Q: What does DFT-r2SCAN give for MgPtIn (P-62m)?
A: The principal component of the electric field gradient at the magnesium site is -0.53 ×10²¹ V/m², the asymmetry parameter η of the Mg EFG tensor is 0.34, the magnitude of CQ(Mg) is 2.55 MHz, the max. NQR freq. (Mg) is 0.749 MHz, the principal component of the electric field gradient at the indium site is 7.34 ×10²¹ V/m² and the asymmetry parameter η of the In EFG tensor is 0.91.